DFT results

| formula | case | functional | remark | E_t − E_v (-1/-2), Si0.75Ge0.25 [eV] |
|---|---|---|---|---|
| interstitially incorporated Ge close to where the HfO2/SiO2 stack meets a strained Si0.75Ge0.25(001) layer pseudomorphic to Si | 7.0 Å into the Si0.75Ge0.25 from interface 4, the lower (001) face of Si0.75Ge0.25 against SiO2, bonded to 2 Ge + 4 Si at charge +2, bonded to 3 Si at charge -2 | HISS | one site in one model; one charge is only metastable; not converged with the cell's size; the same calculation in HSE06 missed its lab check | 1.43 |